Calculated properties

compound  space group  system  functional  volume [Å³/atom]
PtNiAl3  No. 156  -1.6% [1-100] uniaxial strain  MACE-MPA-0 (machine-learned potential)  15.0
FeBiI  No. 31  -  PET-OMat-S (machine-learned potential)  24.6
LiBaP  No. 189  -  MACE-MPA-0 (machine-learned potential)  25.6
Nb3CrN4  Imm2  at 3 GPa  PET-MAD-S 1.6 (machine-learned potential)  10.1